Computed values

Task: estimate the r²SCAN result for Si at the Σ17 (530)[001] symmetric tilt grain boundary in bcc Mo (substituting for Mo 2.6 Å from the boundary plane, one solute atom per 0.87 nm²) (remark: this method missed its lab check).
Answer: energy change on moving the solute from a substitutional site in bulk Mo to the segregation site -0.32 eV